Simulation summary

We ran PET-OMat-S (machine-learned potential) on tetragonal La<sub>2</sub>Y<sub>2</sub>Mg<sub>2</sub>AlGa (P4mm) (1 + 1 superlattice) and found that its C44 is 40.03 GPa, its VRH Poisson's ratio is 0.276, its aggregate compressional wave velocity V<sub>P</sub> is 3.958 km/s, its aggregate shear-wave velocity V<sub>S</sub> is 2.203 km/s and its Θ<sub>D</sub> (elastic) is 243.0 K.
When rhombohedral Ba<sub>2</sub>Ir<sub>3</sub>Pt (R-3m) is calculated with SevenNet-0 (machine-learned potential), the C44 is 41.29 GPa, the largest normal-mode wavenumber at the simulation cell's Brillouin-zone center is 144.1 cm-1, the VRH Poisson's ratio is 0.359, the aggregate compressional wave velocity V<sub>P</sub> is 3.656 km/s, the aggregate shear-wave velocity V<sub>S</sub> is 1.714 km/s and the Θ<sub>D</sub> (elastic) is 208.2 K.
When rhombohedral CsK<sub>2</sub>Au<sub>3</sub>As<sub>2</sub> (R-3m) is calculated with PET-OMAD-S+D3(BJ) (machine-learned potential), the C44 is 14.41 GPa, the largest normal-mode wavenumber at the simulation cell's Brillouin-zone center is 238.1 cm-1, the VRH Poisson's ratio is 0.314, the aggregate compressional wave velocity V<sub>P</sub> is 2.643 km/s, the aggregate shear-wave velocity V<sub>S</sub> is 1.376 km/s and the Θ<sub>D</sub> (elastic) is 155.3 K.
When tetragonal Ta<sub>4</sub>VWMn<sub>2</sub> (P4/mmm) (1 + 1 superlattice) is calculated with SevenNet-0 (machine-learned potential), the C44 is 28.98 GPa, the VRH Poisson's ratio is 0.417, the aggregate compressional wave velocity V<sub>P</sub> is 4.385 km/s, the aggregate shear-wave velocity V<sub>S</sub> is 1.653 km/s and the Θ<sub>D</sub> (elastic) is 225.0 K.
When CeCuSi (P63/mmc) is calculated with MACE-MPA-0 (machine-learned potential), the C44 is 43.34 GPa, the VRH Poisson's ratio is 0.274, the aggregate compressional wave velocity V<sub>P</sub> is 4.425 km/s, the aggregate shear-wave velocity V<sub>S</sub> is 2.470 km/s and the Θ<sub>D</sub> (elastic) is 302.2 K.
We ran PET-OMat-S (machine-learned potential) on rhombohedral Sr<sub>2</sub>SbBr (R-3m) and found that its C44 is 9.80 GPa, its VRH Poisson's ratio is 0.272, its aggregate compressional wave velocity V<sub>P</sub> is 2.931 km/s, its aggregate shear-wave velocity V<sub>S</sub> is 1.641 km/s and its Θ<sub>D</sub> (elastic) is 161.9 K.
We ran SevenNet-0 (machine-learned potential) on Fe3Ru (P63/mmc) and found that its C44 is 41.22 GPa, its largest normal-mode wavenumber at the simulation cell's Brillouin-zone center is 286.5 cm-1, its VRH Poisson's ratio is 0.367, its aggregate compressional wave velocity V<sub>P</sub> is 4.546 km/s, its aggregate shear-wave velocity V<sub>S</sub> is 2.082 km/s and its Θ<sub>D</sub> (elastic) is 306.4 K.
We ran SevenNet-0 (machine-learned potential) on MnIr2Co (P4/mmm) and found that its C44 is 97.61 GPa, its VRH Poisson's ratio is 0.362, its aggregate compressional wave velocity V<sub>P</sub> is 4.479 km/s, its aggregate shear-wave velocity V<sub>S</sub> is 2.084 km/s and its Θ<sub>D</sub> (elastic) is 298.9 K.
We ran PET-OMAD-S (machine-learned potential) on rhombohedral WPd<sub>2</sub>Cd (R-3m) and found that its C44 is 50.02 GPa, its largest normal-mode wavenumber at the simulation cell's Brillouin-zone center is 198.6 cm-1, its VRH Poisson's ratio is 0.393, its aggregate compressional wave velocity V<sub>P</sub> is 4.154 km/s, its aggregate shear-wave velocity V<sub>S</sub> is 1.743 km/s and its Θ<sub>D</sub> (elastic) is 234.0 K.
We ran SevenNet-0 (machine-learned potential) on trigonal YBiO<sub>3</sub> (P-3m1) (2 + 2 superlattice) and found that its C44 is 44.78 GPa, its VRH Poisson's ratio is 0.384, its aggregate compressional wave velocity V<sub>P</sub> is 4.678 km/s, its aggregate shear-wave velocity V<sub>S</sub> is 2.032 km/s and its Θ<sub>D</sub> (elastic) is 278.3 K.
We ran HSE12 on SrCuP (P-6m2) and found that its C44 is 35.05 GPa, its VRH Poisson's ratio is 0.212, its aggregate compressional wave velocity V<sub>P</sub> is 5.261 km/s, its aggregate shear-wave velocity V<sub>S</sub> is 3.181 km/s and its Θ<sub>D</sub> (elastic) is 379.7 K.
When tetragonal RuNiAu<sub>2</sub> (P4mm) is calculated with PET-OMat-S (machine-learned potential), the C44 is 41.31 GPa, the largest normal-mode wavenumber at the simulation cell's Brillouin-zone center is 244.1 cm-1, the VRH Poisson's ratio is 0.376, the aggregate compressional wave velocity V<sub>P</sub> is 3.874 km/s, the aggregate shear-wave velocity V<sub>S</sub> is 1.727 km/s and the Θ<sub>D</sub> (elastic) is 234.8 K.